Computed values

Calculations on N₃NaORe₂ (Pm) with r2SCAN yield a calculated smallest direct gap of 1.73 eV.
With r2SCAN, we obtain for MgIrBi (F-43m) a formation energy from the elements of -0.2 eV/atom.